crystal	case	theory	remark	electron affinity χ [eV]
BiInSe2Te	two-dimensional (2D) nanosheet	revPBE+D3	doubtful	4.7